First-principles data

r2SCAN+rVV10 gives a Sc4ZnC2Bi(11-20) slab (#187) (slab thickness = 5.0 Å) a WF of 3.47 eV.
GGA-PBEsol predicts that a (11-20) slab of Au2MgBa (roughly 14 angstroms thick, using the ordered phase's crystallographic axes, outermost gold atoms replaced by silver) has a WF of 3.26 eV.
GGA-PBEsol gives a Pd4Ge(100) slab (#65) (slab thickness = 4.0 Å) a WF of 4.95 eV.
mTASK predicts that an InZnF6(11-20) slab (#148) (slab thickness = 13.2 Å) has a WF of 10.27 eV.
r²SCAN predicts that the (10-10) surface of Pt3Pd2Cu (P-3m1) (4.7 Å film) has a WF of 5.43 eV.
r2SCAN+rVV10 predicts that a MoWNb2(110) slab (#123) (slab thickness = 6.8 Å) has a WF of 4.76 eV.
GGA-PBEsol gives an AuPdPt4(101) slab (#123) (slab thickness = 10.8 Å) a WF of 5.32 eV.
r2SCAN+D3(BJ)-ATM predicts that the (010) surface of Ca3Mg2In3 (Immm) (9.8 Å film) has a WF of 3.20 eV.
GGA-PBEsol predicts that a GaPt3Fe(001) slab (#15) (slab thickness = 6.6 Å) has a WF of 5.15 eV.
LDA gives the (110) surface of ZrAgAl (I4mm) (10.7 Å film) a WF of 4.22 eV.
BEEF-vdW gives a (11-20) slab of ZnAg2La (roughly 11 angstroms thick, using the ordered phase's crystallographic axes, outermost silver atoms replaced by gold) a WF of 3.82 eV.
GGA-PBEsol gives a Pt3YP(100) slab (#107) (slab thickness = 5.9 Å) a WF of 4.24 eV.
GGA-PBEsol predicts that a ZrAuInTe3(010) slab (#63) (slab thickness = 14.9 Å) has a WF of 4.04 eV.
GGA-PBEsol gives a CoYb3(100) slab (#62) (slab thickness = 14.3 Å) a WF of 2.90 eV.
LDA predicts that a Pt2KRbO4(010) slab (#38) (slab thickness = 7.1 Å) has a WF of 3.77 eV.
GGA-PBEsol predicts that a GaZn3Sr3(001) slab (#2) (slab thickness = 14.6 Å) (remark: doubtful: the cell's symmetry or starting geometry may have kept it from a lower structure) has a WF of 3.43 eV.